Calculated properties

We ran r²SCAN on Pt₆Pd₅Mg in Immm and found that its free-carrier plasma frequency is 4.39 eV, its RMS Fermi velocity is 2.75 ×10⁵ m/s, its product of resistivity and mean free path is 8.65 ×10⁻¹⁶ Ω m², its lowest plasma frequency ω_p is 4.10 eV, its largest principal value of ω_p is 4.70 eV and its resistivity scaling figure of merit ρλ for the best axis is 7.57 ×10⁻¹⁶ Ω m².
We ran r²SCAN on In₂PdIrMg₄ in P6̄m2 and found that its free-carrier plasma frequency is 5.61 eV, its RMS Fermi velocity is 7.00 ×10⁵ m/s, its product of resistivity and mean free path is 11.8 ×10⁻¹⁶ Ω m², its lowest plasma frequency ω_p is 4.28 eV, its largest principal value of ω_p is 6.17 eV and its resistivity scaling figure of merit ρλ for the best axis is 10.1 ×10⁻¹⁶ Ω m².